Q: What does r2SCAN + a Boltzmann size-effect model give for LiRh3 (Imm2) ((010) top surface, current in that plane and perpendicular to [100], single crystal with fully diffuse surfaces) (remark: not checked against measurements; its bulk resistivity comes from a calculation that missed its lab check)?
A: The resistivity of a 5 nm wide square wire at 295 K is 24.4 μΩ-cm, the resistivity of a 10 nm wide square wire at 295 K is 18.0 μΩ-cm and the resistivity of a 20 nm wide square wire at 295 K is 14.9 μΩ-cm.

Task: estimate the r2SCAN + a Boltzmann size-effect model result for MoCo2B4 (Immm, no. 71) ((010) top surface, current in that plane and perpendicular to [100], single crystal with fully diffuse surfaces) (remark: not checked against measurements; its bulk resistivity comes from a calculation that missed its lab check).
Answer: resistivity of a 5 nm wide square wire at 295 K 65.3 μΩ-cm, resistivity of a 10 nm wide square wire at 295 K 40.4 μΩ-cm and resistivity of a 20 nm wide square wire at 295 K 27.6 μΩ-cm

Q: What does r2SCAN with spin–orbit coupling + a Boltzmann size-effect model give for YCoSi2 (Cmcm, no. 63) (averaged over orientations, single crystal with fully diffuse surfaces) (remark: not checked against measurements; its bulk resistivity comes from a calculation that missed its lab check)?
A: The resistivity of a 5 nm wide square wire at 295 K is 76.1 μΩ-cm, the resistivity of a 10 nm wide square wire at 295 K is 56.0 μΩ-cm, the resistivity of a 20 nm wide square wire at 295 K is 46.3 μΩ-cm and the resistivity of a 50 nm wide square wire at 295 K is 40.8 μΩ-cm.

Task: estimate the RPBE + a Boltzmann size-effect model result for TiRuP (P-62m, no. 189) ((10-11) top surface, current in that plane and perpendicular to [-12-10], single crystal with fully diffuse surfaces) (remark: not checked against measurements; its bulk resistivity comes from a calculation that missed its lab check; the phonons aren't converged; the lattice has imaginary phonons at 295 K in one or more functionals; the mean free path is too short for Boltzmann transport to be reliable).
Answer: resistivity of a 5 nm wide square wire at 295 K 658 μΩ-cm, resistivity of a 10 nm wide square wire at 295 K 634 μΩ-cm and resistivity of a 20 nm wide square wire at 295 K 622 μΩ-cm

Q: What does r2SCAN + a Boltzmann size-effect model give for Pd3Be (Cmcm, no. 63) ((001) top surface, current in that plane and perpendicular to [100], single crystal with fully diffuse surfaces) (remark: not checked against measurements; its bulk resistivity comes from a calculation that missed its lab check)?
A: The resistivity of a 5 nm wide square wire at 295 K is 33.9 μΩ-cm, the resistivity of a 10 nm wide square wire at 295 K is 19.4 μΩ-cm and the resistivity of a 20 nm wide square wire at 295 K is 12.2 μΩ-cm.

Task: estimate the r2SCAN + a Boltzmann size-effect model result for ScPtGa (Pnma, no. 62) ((010) top surface, current in that plane and perpendicular to [100], single crystal with fully diffuse surfaces) (remark: not checked against measurements; its bulk resistivity comes from a calculation that missed its lab check).
Answer: resistivity of a 5 nm wide square wire at 295 K 81.9 μΩ-cm, resistivity of a 10 nm wide square wire at 295 K 61.5 μΩ-cm and resistivity of a 20 nm wide square wire at 295 K 51.1 μΩ-cm